Calculated properties

Within r2SCAN+rVV10, Cd4Te3Se (space group Pmm2) is found to have a total magnetic moment per atom of 0.00 μ_B/atom.

Within r2SCAN meta-GGA, ilmenite NaBiO3 (space group No. 148) is found to have a lattice contribution to the thermal conductivity at 300 K, maximized over direction (Boltzmann equation, r2SCAN functional) of 6.48 W/m-K.

tetragonal ordered Mg0.5Cd0.5Se (space group No. 115) was studied in AMSET without the carriers' screening of phonons (r2SCAN's bands fitted to HSE06's, with spin-orbit coupling), where its ratio of POP to total scattering rate for electrons in the pristine crystal at T = 900 K equals 96 %, its ratio of the maximum n-type power factor along the best axis to the worst-axis power factor at the same carrier concentration (AMSET, 900 K) equals 1.1, its n-type PF_max at 900 K (AMSET, best axis) equals 4.0 μW/(cm K²), its electron conductivity σ_n at 900 K (10¹⁹ electrons/cm³, AMSET) equals 66 S/cm and its AMSET-calculated mobility at 900 K for an electron concentration of 10¹⁹ cm⁻³ equals 41 cm²/(V s).

a (10-11)-oriented rhombohedral CuNbO3 surface (space group No. 161) was studied in r2SCAN+U (remark: may be polar), where its surface energy γ equals 1.19 J/m².